Formula & Space group & Case & Theory & Remark & Average electron effective mass [mₑ] & measured \\
\hline
Ge2Sc2Te5 & P-3m1 & +3% uniaxial strain along [1-100] & rVV10 & doubtful & 0.39 & - \\
Mg5Zn2O7 & C2/m & - & PBE+D3(BJ) & doubtful: the cell isn't fully relaxed & 0.30 & - \\
Pb2SSe & Pmm2 & - & MS2 & - & 0.14 & - \\
CuAsC2O6 & R-3 & - & PBEsol & doubtful & 1.85 & - \\
ruthenium(VIII) oxide & C2/c, monoclinic & +0.75% biaxial strain in the (100) plane & r2SCAN+D3(BJ) & - & 2.39 & - \\
ordered In$_{1.5}$Ga$_{0.5}$O$_3$ & R3, rhombohedral & -1.6% biaxial strain in the (10-10) plane & PBEsol & - & 0.17 & - \\
ordered Mg$_2$Ge$_{0.5}$Si$_{0.5}$O$_4$ & P3m1, trigonal & - & r2SCAN & - & 0.44 & - \\
silver copper iodide (AgCu$_5$I$_6$) & Pm, monoclinic & +1.5% uniaxial strain along [010], other dimensions held & PBE+D3+SOC & - & 0.16 & - \\
ordered Sn$_{0.2}$Si$_{0.8}$C & P3m1, trigonal & - & PBE & - & 0.42 & - \\
aluminum gallium arsenide (Al$_2$GaAs$_3$) & Imm2, orthorhombic & - & PBEsol & doubtful & 0.33 & - \\
ordered Si$_{0.5}$Ge$_{0.5}$ & P3m1, trigonal & -1% biaxial strain in the (10-10) plane & PBEsol & doubtful: the gap is so narrow that the bands may be inverted & 0.28 & - \\
Cs2InBiF6 & Fm-3m & - & PBEsol & - & 0.40 & - \\
GaAl3AsSb3 & Cm & -2% biaxial strain in the (100) plane & PBE+D3(BJ) & - & 0.08 & - \\
zinc titanium tin oxide (Zn$_2$TiSnO$_6$) & R3, rhombohedral & - & PBEsol & - & 0.42 & - \\
SnGeTiSiO$_8$ & Imm2, orthorhombic & - & r2SCAN & - & 1.63 & - \\
CSi$_3$O$_8$ & C2/m, monoclinic & - & r2SCAN+D3(BJ) & - & 0.78 & - \\
yttrium scandium aluminum nitride (Y$_2$Sc$_2$AlN$_5$) & Cm, monoclinic & - & PBEsol & - & 0.26 & - \\
BaSrTi2O6 & P4/mmm & - & PBE & - & 0.59 & - \\
indium gallium aluminum nitride (InGa$_4$AlN$_6$) & Cm, monoclinic & - & PBEsol & - & 0.18 & - \\
ZrPtS4 & P2/m & - & rev-vdW-DF2 & - & 0.43 & - \\
Mg2TiGeO6 & R3 & +3.6% biaxial strain in the (0001) plane, other dimensions held & RPBE & doubtful & 1.12 & - \\
ordered In$_{0.4}$Ga$_{0.6}$P$_{0.8}$As$_{0.2}$ & Imm2, orthorhombic & - & revPBE & - & 0.07 & - \\
TiLaNO$_2$ & Pmma, orthorhombic & - & r2SCAN & - & 0.50 & - \\
cubic perovskite calcium zirconium oxide & - & at 4.5 GPa & r2SCAN & - & 0.52 & - \\
perovskite sodium zinc fluoride & - & +3% biaxial strain in the (001) plane, other dimensions held & PBE & - & 0.49 & - \\
calcium bismuth niobium oxide (Ca$_2$BiNbO$_6$) & Amm2, orthorhombic & - & r2SCAN & - & 0.81 & - \\
Sc4N3F3 & C2 & -1% uniaxial strain along [100] & PBEsol & doubtful & 1.94 & - \\
RbTlF4 & P4/mbm & - & LDA & - & 0.50 & - \\
AlB$_5$N$_6$ & P$\bar{6}$2m, hexagonal & at 0.5 GPa & PBE+D3(BJ) & - & 0.97 & - \\
silver tellurite & C2/m, monoclinic & -3% uniaxial strain along [100] & PBE & doubtful: it relaxed to a cell whose proportions differ from the given one's by over 8% & 0.91 & - \\
willemite-II silicon nitride & - & +0.75% uniaxial strain along [111] & GFN1-xTB (tight binding) & - & 0.77 & Si3N4 (amorphous): electron mass 0.5 m_e (film, approximate value) \\
ordered W$_{0.75}$Mo$_{0.25}$Se$_2$ & P$\bar{6}$m2, hexagonal & -3% biaxial strain in the (0001) plane & LAK & - & 0.42 & - \\